DFT results

Formula & Space group & Method & States at the Fermi level per eV per atom of its element (Mn 3d) & States at the Fermi level per eV per atom of its element (O 2p) & States at the Fermi level per eV per atom of its element (F 2p) \\
\hline
Mn8O13F3 & P1 & r²SCAN+U & 0.058 & 0.033 & 0.016 \\